{"compound": "α-cristobalite SiO2 cut along the (101) plane and hydroxylated to 4.9 Q³ Si–OH groups per nm²", "system": "etch step (*O)2SnF2 + HF(g) + H2O(g) → (*O)SnF3···*OH + H2O(g) (HF adding across the Sn-O back bond, with H2O as the proton's relay; once the site has reacted with 1 HF; Sn in place of the reacting Si atom; the site also has a dative bond to *OH), 1.63 nm² supercell", "method": "r²SCAN+rVV10", "remark": "not checked against measurements", "ΔE_ads of the co-adsorbed reactant pair (negative if favorable) [eV]": -1.91}
{"compound": "Ge(110) with a single hydrogen atom chemisorbed on each first-layer germanium atom", "system": "etch step (*Ge)(*GeH)GeF2 + HF(g) + H2O(g) → (*GeH)GeF3 + *GeH + H2O(g) (HF breaking the Ge-Ge back bond, with H2O as the proton's relay; once the site has reacted with 1 HF), 1.36 nm² supercell", "method": "HSE06-D3(BJ)//r²SCAN+rVV10", "remark": "not checked against measurements", "ΔE_ads of the co-adsorbed reactant pair (negative if favorable) [eV]": -0.94, "E(separated products) − E(separated reactants) at the best site found [eV]": -0.44}